DFT results

With r2SCAN+rVV10, we obtain for RuO4 adsorbed on a full inhibitor layer of pivalic acid (bound by tBuCOOH → C5H9O2* + ½ H2; 3.4 per nm²), less one molecule per cell, on clean copper (111) surface (cell footprint 1.48 nm²) (remark: not checked against measurements; the inhibitors move aside, over an unknown barrier) a molecular ΔE_ads (negative for binding) of -4.10 eV.

With ωB97M-V//ωB97X-D3(BJ), we obtain for the gas-phase dissociative ionization e⁻ + SnH2Cl → SnHCl + H⁺ + 2 e⁻ (remark: not checked against measurements) a 0 K thermochemical limit for the reaction of 15.05 eV.

With r2SCAN, we obtain for an O atom (bonded to 1 In, 1 Ga and 1 Zn; to 2 Ga and 1 Zn without the defect; 1.47 Å from the defect) at interstitial H (charge -1; as a hydroxyl; nearest metals Ga at 2.3 Å, Zn at 2.5 Å, Ga at 2.6 Å, In at 2.8 Å and In at 2.8 Å) in amorphous mixed oxide of indium, gallium and zinc in the atomic proportions 3:2:1 (remark: not checked against measurements; a learned potential made the glass; metals trap two of the electrons, and in HSE06 such forms are almost never as stable as charge +1; includes a lasting rearrangement of the glass; without the cell's charged background, about 0.2 eV higher per unit of positive charge; with the core hole its sign may differ) an initial-state oxygen 1s core-electron binding energy minus its mean value in the film without defects of 0.13 eV and a defect-induced initial-state shift in the O 1s binding energy of the same atom of -0.19 eV.

With ωB97M-V/SMD//B3LYP-D4, we obtain for the hydrolysis of the Si–C bond in Si(OH)F2-CH2SiH3 (a cluster model of SiC or SiCO) by water in aqueous solution (competing associative path, not the lowest found, 3 extra explicit waters, pure water) (remark: this method missed its lab check) a Gibbs energy of activation at 25 °C taken as the largest increase from the reactants or any preceding minimum of 162.4 kJ/mol.

Calculations on a Si dangling bond with two C back-bonds and one N back-bond near the nitridated SiO2/4H-SiC(11-20) interface (0.6 Å into the 4H-SiC from interface 1, total charge 0, reaction: Si-H + NH3 → Si-NH2 + H2) with r2SCAN (remark: one path at one site in one model; not checked against measurements) yield a ΔE‡ (forward) of 3.59 eV, a backward barrier of 4.29 eV and a total-energy change from initial to final state of -0.71 eV.

With transition-state theory on optB88-vdW//r2SCAN+rVV10, we obtain for the reaction HfCl4 → HfCl3* + Cl* at a full inhibitor layer of bis(dimethylamino)dimethylsilane (bound by SiMe2(NMe2)2 → SiC6H17N2* + ½ H2; 1.9 per nm²) on bare Ru(0001) (1.57 nm² cell, gas at 10 Pa) (remark: not checked against measurements; an unconfirmed saddle; the inhibitors move aside, over an unknown barrier; with estimated vibrations) an Arrhenius activation energy at 250 °C, relative to the adsorbed state of 0.50 eV, a log10 of the forward rate constant from the adsorbed state (s⁻¹) at 250 °C of 8.3, a log10 k_r (reverse reaction, k_r in s⁻¹) at 250 °C of 5.6 and a lg(r_f / s⁻¹) per site, reverse reaction excluded, T = 250 °C of 2.4.

Calculations on a surface Si atom (bonded to 2 Si and 3 Ti, and to N of the adsorbate; 0.1 Å below the adsorbate-free surface's top heavy atom; one of 2 alike) beside adsorbed atomic N on pristine (001) facet of C54-type TiSi2 (coverage 0.64 × 10¹⁴ cm⁻²) with r2SCAN ΔSCF on r2SCAN+rVV10 geometries (remark: its lab check passed, but had no case like this; the thin slab distorts; the surface is metastable, as it has a lower form) yield a Si 2p3/2 binding energy (referenced to the Fermi level, calibrated to one measured line) of 99.54 eV, an E_B(Si 2p3/2) − E_B(substrate Si 2p3/2) of 0.56 eV, a Si 2p3/2 CLS in the initial-state approximation, relative to the substrate peak of 0.46 eV and a final-state term of ΔE_B(Si 2p3/2) relative to the substrate peak of 0.10 eV.

Calculations on an O atom (bonded to 4 In; 2.65 Å from the defect) at interstitial H (charge -1; as a hydroxyl; nearest metals Zn at 2.0 Å, In at 2.4 Å, In at 2.7 Å, In at 2.7 Å and In at 3.0 Å) in amorphous In-Zn oxide (In:Zn = 1:1) with HSE06 on r2SCAN geometries (remark: such values missed their lab check; a learned potential made the glass; metals trap two of the electrons, and in HSE06 such forms are almost never as stable as charge +1) yield a nuclear quadrupole coupling constant C_Q of ¹⁷O of 2.56 MHz.

With r2SCAN+rVV10, we obtain for the reaction N-H* + MoCl5 → N-MoCl4* + HCl at a full inhibitor layer of CF3COOH (bound by CF3COOH + NH2* → C2O2F3* + NH3; 3.4 per nm²) on non-crystalline Si3N4 with 4.3 surface NH2 and 4.3 surface NH per square nanometer (cell footprint 1.16 nm²) (remark: not checked against measurements; its edge-sharing tetrahedra may be unusually reactive; one patch of a glass that a learned potential made; the slab has a lower form) a transition-state energy relative to the separated reactants of 1.35 eV, an activation barrier from the adsorbed state of 2.05 eV, an increase in TS energy caused by the inhibitor, relative to the uninhibited surface, each at its best site of 2.35 eV, a reaction energy from the separated reactants to the adsorbed products of -0.38 eV and an overall energy change of reaction from isolated reactants to isolated products of -0.15 eV.

With LAK on r2SCAN geometries, we obtain for an O atom (bonded to 1 In, 1 Ga and 1 Zn at 1.82 to 2.07 Å) (the lower in coupling of 2 such) in a-InGaZnO4 at a low density of 4.75 g/cm³ (pristine structure from quench run 6) (remark: such values missed their lab check; a learned potential made the glass) a nuclear quadrupole coupling constant C_Q of ¹⁷O of 4.18 MHz.

Calculations on a C atom (in CHO2; bonded to H and 2 O) of reacted HCOOH (split into CHO2 (on Al) and H (on O)) on a-Al2O3 functionalized with OH at 7.2 groups/nm² (coverage 0.90 × 10¹⁴ cm⁻²) with r2SCAN on r2SCAN+rVV10 geometries (remark: one small patch, and a learned potential made the glass; the surface is metastable, as it has a lower form; other products may be lower) yield a ground-state Bader charge of C of 1.73 e.

With r2SCAN+rVV10, we obtain for an N atom (bonded to 2 C and Si, and to Hf of the surface) of intact adsorbed SiMe3(NMe2) on clean monoclinic HfO2(-111) surface (coverage 0.76 × 10¹⁴ cm⁻²) a minimum N–C bond length of 1.48 Å, a N-C bond length (max) of 1.49 Å, a d(N–Si) of 1.82 Å, an adsorbate–surface N–Hf bond length of 2.51 Å and a height above the topmost non-hydrogen atom of the adsorbate-free surface of 1.7 Å.

Calculations on the reaction O-ZnEt* + H2O → O-Zn(OH)* + C2H6 (co-reactant's ligand exchange; following O-H* + ZnEt2 → O-ZnEt* + C2H6; the grafted Zn is bonded to one O and two OH of the surface) on hydroxylated beta-Ga2O3 (010) surface with 5.8 terminal and 5.8 bridging OH groups per square nanometre (cell cross-section 1.37 nm² parallel to the surface) with HSE06-D3(BJ)//r2SCAN+rVV10 (remark: r2SCAN+rVV10 missed its lab check on barriers; the barrier may be largely the molecule's release from another site) yield an activation energy from the adsorbed state of 0.63 eV, a transition-state energy relative to the separated reactants of -0.14 eV and an E_a,rev (from adsorbed products) of 1.09 eV.

Calculations on an interstitial Ag atom (Ag_{i}) in C-type yttria (growth conditions chosen to minimise the dopant's formation energy, Ag chemical potential 0 eV referenced to the element) with r2SCAN with HSE06 band edges (remark: a lower state may be missing; the guest may have taken a host atom's site; not checked against measurements) yield a formation energy in the -1 charge state with the Fermi level at the valence band maximum of 9.28 eV.

With HSE06 on r2SCAN+rVV10 geometries, we obtain for an unsupported (001) nanosheet comprising 6 cationic layers of m-ZrO2 (P21/c) (NH substituted for O on both faces, 2 per face per 27 Å² cell) (remark: not checked against measurements; sensitive to the arrangement of H; the k-mesh can miss a band edge) an electron affinity (EA) based on the bulk conduction band edge, averaged over the top and bottom surfaces of 1.31 eV.

Calculations on Zn substituting for Ru at the Σ3 (112)[1-10] symmetric tilt grain boundary in CsCl-type RuAl (substituting on the most open Ru site, one solute atom per 0.87 nm²) with r2SCAN (remark: not checked against measurements; the host has moments that may be an artifact) yield a segregation energy from substitutional solution in the RuAl bulk (negative when the solute is bound) of -0.11 eV.

Calculations on hexagonal HfAuGa in P-6m2 (structure optimized with r2SCAN) with r2SCAN + spin-orbit coupling + Boltzmann transport with a constant mean free path (remark: not checked against measurements) yield a transverse orbital magnetoresistance Δρ/ρ at Bλ = 100 T nm (averaged over three axes) of 0.80 %, a transverse orbital magnetoresistance Δρ/ρ at Bλ = 1000 T nm (averaged over three axes) of 41 %, an orbital Δρ/ρ (B ∥ I, three-axis average, Bℓ = 100 T nm) of 0.32 % and an orbital Δρ/ρ (B ∥ I, three-axis average, Bℓ = 1000 T nm) of 12 %.

With harmonic transition-state theory on RPBE//rev-vdW-DF2, we obtain for Si2Cl6* ⟶ 2 SiCl3* on tetragonal MoSi2(112) with Si termination (remark: the path may rise further; only an estimate, as no saddle converged; the reactant is unbound in this method, so this means little) a base-10 logarithm of the forward reaction rate constant in s⁻¹ at 200 °C of 1.8, a base-10 logarithm of the forward reaction rate constant in s⁻¹ at 300 °C of 3.6 and a base-10 logarithm of the forward reaction rate constant in s⁻¹ at 400 °C of 4.9.

With r2SCAN+rVV10, we obtain for the reaction Ge-O-H* + HfCl4 → Ge-O-HfCl3* + HCl (next cycle's ligand exchange; following O-H* + GeCl4 → O-GeCl3* + HCl and then O-GeCl3* + H2O → O-GeCl2(OH)* + HCl and then O-GeCl2(OH)* + H2O → O-GeCl(OH)2* + HCl and then O-GeCl(OH)2* + H2O → O-Ge(OH)3* + HCl; the grafted Ge is bonded to one O of the surface) on α-cristobalite SiO2(101) with 4.9 single silanols per nm² (1.63 nm² cell) a Bader partial charge of the reacting oxygen atom at the transition state of -1.29 e, a Bader partial charge of the reacting hydrogen atom at the transition state of 0.48 e, a Bader partial charge of the reacting hafnium atom at the transition state of 2.55 e and a Bader partial charge of the reacting chlorine atom at the transition state of -0.47 e.

With RPBE on r2SCAN+rVV10 geometries, we obtain for an MFM capacitor at V = 0 (film: Pca21 Hf0.5Zr0.5O2 (001), both electrodes: W (110)) (8-cation-layer monodomain film, cation-ordered, sharp interfaces, bcc W electrodes strained to the film lattice, 1/2 excess O per terminal cation at the top interface, P referenced to cubic fluorite and directed toward the top electrode) (remark: the same calculation in HSE06 missed its lab check) a conduction-band offset from the electrode Fermi level (P away from the interface) of 1.35 eV, a Schottky barrier for electrons Φ_Bn (P toward the contact) of 1.24 eV, a hole barrier Φ_h at the interface with negative bound polarization charge of 2.81 eV and a hole barrier height for polarization directed toward the interface of 2.92 eV.

With HSE06, we obtain for Mn on La's site in hexagonal La2O3 in P-3m1 (net spin 2 μB at charge +2 and 3 μB at charge +1) (remark: one charge is never the lowest (negative U); the carrier changes its orbital on the way; the host also self-traps holes; from an extrapolated curve; such barriers missed their lab check, and real ones can be far lower) an E_b,p (classical, CC diagram, q = +1 before capture) of 0.00 eV.

With ωB97M-V/SMD//B3LYP-D4, we obtain for hydrolytic cleavage of the germanium–tin bond of the GeSn model compound GeF3-SnH3 by H2O in an aqueous medium (3 additional explicit water molecules, pure water, associative mechanism) (remark: this method missed its lab check) an E_el(reactant complex) − E_el(separated reactants) of -23.8 kJ/mol, an electronic energy of the first transition state relative to the separated reactants (2 Ge-O bonds form) of -10.3 kJ/mol, an E_el(INT1, adduct) − E_el(separated reactants) of -15.3 kJ/mol, an electronic energy at the second saddle point (breaking Ge···Sn bond, 2 transfers of H) with the separated reactants taken as zero of 121.5 kJ/mol, a relative electronic energy of the second intermediate (bond cleaved, new group at the center, separated reactants set to zero) of 111.6 kJ/mol and a third-step (H transfer) transition-state electronic energy relative to the reactants at infinite separation of 128.4 kJ/mol.

With r2SCAN+rVV10, we obtain for Pca21-phase ZrO2 with germanium on 3.12% of its cation sites and charge-uncompensated vacancies on 3.12% of its O sites (fully relaxed Zr31GeO62 supercell, one special quasi-random structure) (remark: not checked against measurements) a mean static dielectric constant at fixed strain of 25.4, a mean high-frequency relative permittivity of 5.30, a clamped static relative permittivity along a (long axis) of 21.2, an ε_b at fixed strain (static) of 27.4 and a static dielectric constant parallel to the polarization axis c at constant strain of 27.7.

Calculations on the gas-phase reaction Ni(dmap)2 + H2O → Ni(OH)(dmap) + Hdmap (dmap: 1-dimethylamino-2-propoxo) with transition-state theory on ωB97M-V//PBE0-D3(BJ) (remark: not checked against measurements; the saddle lies below the separated products; unsure, as CCSD(T) disagrees; a ground state's spin is unsure; spin-contaminated; the products need a change of spin; the barrier from the reactants' complex may be much higher) yield a base-10 logarithm of the per-molecule reaction rate in s⁻¹ at 200 °C and p(co-reactant) = 100 Pa of -1.2, a base-10 logarithm of the per-molecule reaction rate in s⁻¹ at 300 °C and p(co-reactant) = 100 Pa of -0.5 and a base-10 logarithm of the per-molecule reaction rate in s⁻¹ at 400 °C and p(co-reactant) = 100 Pa of -0.1.